DFT results

MACE-MPA-0 (machine-learned potential) run on Sc4Ru2GaSn [R-3m], substitutional As on the Sn site (AsSn), on 1 of 4 sublattice sites finished: substitution energy = -0.6 eV
hybrid DFT (HSE06) run on InAl4P3Sb2 [Cm], As substituting for P (site 3 of 3), 1 in 9 (remark: doubtful: it includes the strain energy of another functional's geometry) finished: substitution energy = 0.1 eV
DFT (PBEsol) run on stannite Cu2ZnGeS4, substitutional In on the Zn site (InZn), on 1 of 5 sublattice sites finished: substitution energy = 1.3 eV
DFT (PBEsol) run on GdAl2Si2 [P-3m1], substitutional Ca on the Gd site (CaGd), on 1 of 6 sublattice sites finished: substitution energy = 0.5 eV